Calculated properties

triclinic Ba<sub>3</sub>Hf<sub>3</sub>Sb<sub>2</sub>P<sub>4</sub> (P-1, triclinic) | HSE06 | volume: 27.0 Å³/atom